crystal & system & method & remark & formation-energy standard deviation over sites, Fermi level set at the VBM, charge +2 [eV] & formation-energy standard deviation over sites, Fermi level set at the VBM, charge +1 [eV] \\
\hline
self-trapped holes (a peroxide at charge +2) in amorphous In-Zn oxide (In:Zn = 5:1) & relative to the perfect film, E$_F$ at the CBM & HSE06 (relaxed in HSE06) & a learned potential made the glass; not checked against measurements, and a related check on crystals missed & 0.52 & 0.19 \\